Calculated properties

PBE0-D3(BJ) on r²SCAN+rVV10 geometries run on hydrogenated amorphous silicon carbonitride (SiCN:H) with 39% H (modelled as Si36N22C28H54), reaction Si-C + HBr → Si-Br + H-C of one molecule with one Si-C bond, at one 1.89 Å bond picked for a low transition state, with the attacked Si bonded to 1 H, 2 N and 1 C, and the leaving C to 1 H and 3 Si at angles of 99°, 112° and 124° to the bond (remark: the glass is a bond-switching model; the highest of 2 saddles) finished: computed Γ-point band gap of the cell at the transition state = 5.66 eV